Calculated properties

When the neutral N(i) defect in Al7Ni in P-1 (periodic cell with 32 atoms) is calculated with LDA, the density of states within about 0.4 eV of the Fermi level is 0.395 states/eV per atom. We ran PBE on the (001) face of NbTi4N5 in Immm (7.6 Å thin film) and found that its surface energy is 2.62 J/m2. When a sheet of InGaSe2 in R3m (4 layers) is calculated with HSE06@PBE (remark: doubtful), the electron affinity is 4.21 eV. We ran LDA on the (100) surface of SrZrAg2Ga2 in Imm2 (8.6 Å film) and found that its work function is 3.34 eV.